- C1 Ga1 N1 W1 (space group P3m1): MS2 D(E) averaged from about 0.2 eV below to about 0.2 eV above EF 0.230 states/eV per atom, Fermi velocity averaged over the Fermi surface 4.597 10⁵ m/s
- ordered MoS₀.₅Se₁.₅ (space group P3̄m1), on the lattice of Ti2SSe3: DFT (LDA) D(E) averaged from about 0.4 eV below to about 0.4 eV above EF 0.704 states/eV per atom